Calculated properties

At the r2SCAN meta-GGA level, As1 Bi2 In5 P2 (space group R3m) shows a lowest zone-center optical phonon frequency (negative if imaginary) of 19.45 cm^-1.

At the SevenNet-0 (machine-learned potential) level, Ba1 Mg1 O2 (space group P3_121) shows a lowest zone-center optical phonon frequency (negative if imaginary) of 78.93 cm^-1.

At the MACE-MPA-0 (machine-learned potential) level, RbZnP (space group P63/mmc) shows a lowest zone-center optical phonon frequency (negative if imaginary) of 49.32 cm^-1.

According to GGA-PBEsol, Ag1 Ta2 W2 (space group I4/mmm) has a lowest zone-center optical phonon frequency (negative if imaginary) of 97.22 cm^-1.

At the HSE06 hybrid DFT level, reidite (ZrSiO4) (space group I41/a) (+2.4% biaxial strain in the (001) plane, other dimensions held) shows a lowest zone-center optical phonon frequency (negative if imaginary) of 184.4 cm^-1.

According to r2SCAN+D3(BJ)-ATM, rutile (TiO2) has a lowest zone-center optical phonon frequency (negative if imaginary) of 85.00 cm^-1, an average high-frequency dielectric constant of 6.992, a long-wavelength index of refraction (isotropic average) of 2.644 and a double refraction (ne − no) of 0.224. As measured, TiO2 (P42/mnm) has an electronic permittivity of 7.37 (rutile, weighted mean over directions), a refractive index of 2.9 (rutile, larger of the two principal indices) and a size of the birefringence of 0.287 (rutile, visible).

At the HSE06 hybrid DFT level, Br4 Rb2 Se1 (space group I4/mmm) shows a lowest zone-center optical phonon frequency (negative if imaginary) of 29.84 cm^-1.

According to GGA-PBEsol, Ba1 O6 Pb1 S1 (space group P312) has a lowest zone-center optical phonon frequency (negative if imaginary) of 69.47 cm^-1, an average high-frequency dielectric constant of 4.355, a long-wavelength index of refraction (isotropic average) of 2.087 and a double refraction (ne − no) of -0.386.

According to GGA-PBEsol, Be3 O5 Zn2 (space group R3m) has a lowest zone-center optical phonon frequency (negative if imaginary) of 61.65 cm^-1, an average high-frequency dielectric constant of 3.873, a long-wavelength index of refraction (isotropic average) of 1.968 and a double refraction (ne − no) of 0.006.

According to PET-OMat-S (machine-learned potential), Na2ZnSnSTe3 (space group Cm) has a lowest zone-center optical phonon frequency (negative if imaginary) of 42.26 cm^-1.

At the r2SCAN meta-GGA level, Ag1 Cu1 (space group P6_3/mmc) (lattice fixed to that of SnCu) shows a lowest zone-center optical phonon frequency (negative if imaginary) of 57.76 cm^-1.

According to SevenNet-0 (machine-learned potential), Rh1 W3 (space group Pm-3n) has a lowest zone-center optical phonon frequency (negative if imaginary) of 76.27 cm^-1.